Calculations on Si-terminated CoSi2(111)/N-terminated TaN(0001) (WC type) coincidence interface with Mo on the Co site (solute occupying an Co site 0.7 Å from the interface plane, one per 0.86 nm², surface cells matched 7:12, rotated by 10.9°, TaN strained -2.2% and -2.2%) with r2SCAN (remark: not checked against measurements; an idealized interface, with no sites tried inside the TaN; a lower structure may exist; the clean interface may be only metastable) yield a segregation energy from its most stable form, off the lattice sites beside an empty Co site, in bulk CoSi2 (negative if bound) of -2.20 eV.